{"formula": "VAl2F4", "sg": "I4/mmm", "xc": "r²SCAN", "C11 [GPa]": 160.6, "C12 [GPa]": 37.24, "C13 [GPa]": 17.26, "C33 [GPa]": 146.4, "C44 [GPa]": 18.41, "largest on-site spin moment [μ_B]": 1.903}
{"formula": "NaIF6", "sg": "R-3, rhombohedral", "xc": "SevenNet-0 (machine-learned potential)", "remark": "doubtful: it relaxed to a cell whose proportions differ from the given one's by over 8%", "C11 [GPa]": 2.30, "C12 [GPa]": 32.15, "C13 [GPa]": 20.25, "C33 [GPa]": 58.15, "C44 [GPa]": 3.88}
{"formula": "BiSbO4", "sg": "I41/a, tetragonal", "xc": "GGA-PBEsol", "remark": "doubtful: the cell is unstable against strain in DFT", "C11 [GPa]": 192.2, "C12 [GPa]": 151.3, "C13 [GPa]": 79.24, "C33 [GPa]": 166.1, "C44 [GPa]": 22.76}
{"formula": "CaCu2SiSe4", "sg": "I-42m, tetragonal", "xc": "SevenNet-0 (machine-learned potential)", "remark": "doubtful: it relaxed to a cell whose proportions differ from the given one's by over 8%", "C11 [GPa]": 90.52, "C12 [GPa]": 56.97, "C13 [GPa]": 44.15, "C33 [GPa]": 38.76, "C44 [GPa]": 15.40}
{"formula": "Rb2NaNbO4", "sg": "I-42m", "xc": "SevenNet-l3i5+D3(BJ) (machine-learned potential)", "C11 [GPa]": 33.88, "C12 [GPa]": 28.31, "C13 [GPa]": 32.46, "C33 [GPa]": 90.14, "C44 [GPa]": -6.93}
{"formula": "In3TaS4", "sg": "I-43m", "xc": "LDA", "C11 [GPa]": 64.02, "C12 [GPa]": 14.17, "C44 [GPa]": -1.53}
{"formula": "Ba2LaBiO6", "sg": "R-3", "xc": "GGA-PBEsol", "remark": "doubtful: the cell is unstable against strain in DFT", "C11 [GPa]": 164.3, "C12 [GPa]": 116.2, "C13 [GPa]": 77.90, "C33 [GPa]": 156.6, "C44 [GPa]": -2.50}
{"formula": "NiV", "sg": "Pm-3m, cubic", "xc": "GGA-PBEsol", "remark": "doubtful: the cell is unstable against strain in DFT", "C11 [GPa]": 152.9, "C12 [GPa]": 228.9, "C44 [GPa]": 79.57}
{"formula": "Hf2RhPt3", "sg": "P4mm, tetragonal", "xc": "MACE-MPA-0 (machine-learned potential)", "C11 [GPa]": 161.0, "C12 [GPa]": 161.7, "C13 [GPa]": 101.5, "C33 [GPa]": 194.1, "C44 [GPa]": 41.46}
{"formula": "AgRbK2OI2", "sg": "I4mm, tetragonal", "xc": "PET-MAD-S 1.6 (machine-learned potential)", "C11 [GPa]": 21.74, "C12 [GPa]": 3.21, "C13 [GPa]": 10.03, "C33 [GPa]": 39.77, "C44 [GPa]": -3.39}
{"formula": "BaNa2La", "sg": "P4/mmm, tetragonal", "xc": "PET-OMAD-S (machine-learned potential)", "C11 [GPa]": 25.22, "C12 [GPa]": 2.44, "C13 [GPa]": 9.20, "C33 [GPa]": 20.67, "C44 [GPa]": 7.89}
{"formula": "BePb4S5", "sg": "R-3m, rhombohedral", "xc": "MACE-MPA-0 (machine-learned potential)", "C11 [GPa]": -368.4, "C12 [GPa]": 483.3, "C13 [GPa]": 49.30, "C33 [GPa]": 94.38, "C44 [GPa]": -58.33}
{"formula": "KBO2", "sg": "I-42d, tetragonal", "xc": "MACE-MPA-0 (machine-learned potential)", "C11 [GPa]": 289.7, "C12 [GPa]": 64.80, "C13 [GPa]": 94.28, "C33 [GPa]": 194.3, "C44 [GPa]": -35.84}
{"formula": "PtAu2Zn", "sg": "I-4m2", "xc": "MACE-MPA-0 (machine-learned potential)", "C11 [GPa]": 152.7, "C12 [GPa]": 163.8, "C13 [GPa]": 130.5, "C33 [GPa]": 172.7, "C44 [GPa]": 32.25}
{"formula": "ZrGa2Al3", "sg": "P-4m2, tetragonal", "xc": "GGA-PBEsol", "remark": "doubtful: the cell is unstable against strain in DFT", "C11 [GPa]": 145.3, "C12 [GPa]": 39.54, "C13 [GPa]": 62.79, "C33 [GPa]": 190.1, "C44 [GPa]": -31.36}
{"formula": "Nb4Cr", "sg": "I4/m, tetragonal", "xc": "PET-OMat-S (machine-learned potential)", "C11 [GPa]": 208.5, "C12 [GPa]": 184.9, "C13 [GPa]": 145.1, "C33 [GPa]": 262.0, "C44 [GPa]": -6.53}